First-principles data

Formula & System & Theory & Remark & Total electron-impact ionization cross section at 8 eV [Å²] & Total electron-impact ionization cross section at 10 eV [Å²] & Total electron-impact ionization cross section at 12 eV [Å²] & Total electron-impact ionization cross section at 15 eV [Å²] & Total electron-impact ionization cross section at 20 eV [Å²] & Total electron-impact ionization cross section at 30 eV [Å²] \\
\hline
gaseous CrCp & name: (cyclopentadienyl)chromium & binary-encounter-Bethe (BEB) theory on G0W0 levels//ωB97X-D3(BJ) & not checked against measurements & 0.329 & 1.42 & 2.57 & 4.78 & 8.35 & 13.3 \\
gaseous MnCp(CO)2(OH2) & name: aquadicarbonyl(cyclopentadienyl)manganese & binary-encounter-Bethe (BEB) theory on Hartree-Fock orbitals with an ωB97M-V threshold & not checked against measurements & 0.155 & 0.789 & 1.72 & 3.14 & 6.73 & 13.3 \\